DFT results

Within GGA-PBEsol, nitrogen on the oxygen site (site 1 of 3) in Ba2CuSi2O7 (space group P-42_1m) (on 1 of 28 sublattice sites) is found to have a substitution energy E_sub of 4.9 eV.
Boron on the silicon site in Cu2MnSiSe4 (space group I-42m) (on 1 of 4 sublattice sites) was studied in HSE (remark: doubtful: it includes the strain energy of another functional's geometry), where its substitution energy E_sub equals 1.8 eV.